* OH-terminated a-Al₂O₃, reconstructed, with 5.4 F/nm² substituted for OH, recoil ejection of AlF from the surface, single trajectory, E_recoil = 21.57 eV, AlF with its bridging ligands kicked collectively along the outward normal, 3 Al–O + 1 F–Al bonds to the surface, Al depth 2.24 Å below the top atom, cell area 1.11 nm², 0 K, leaving fragment = kicked atoms + ligands still attached − any lost: r2SCAN molecular dynamics (remark: a learned potential made the glass) maximum backward pull on the departing fragment 7.68 eV/Å, rise of the departing fragment at the greatest force 3.50 angstrom
* H-passivated Si(111) (one H per top-layer Si) after substitution of I for H at 5.2 nm⁻², recoil ejection of SiI from the surface, kick along the outward normal to the group SiI as a whole, which has 3 Si-Si bonds to the surface and whose Si lies 2.45 Å below the highest atom, 1.15 nm² cell at 0 K, one trajectory after a recoil of 29.17 eV, the departing fragment being the kicked atoms with any ligands that hung on them, less any that have broken away: r2SCAN molecular dynamics maximum backward pull on the departing fragment 4.38 eV/Å, rise of the departing fragment at the greatest force 1.22 angstrom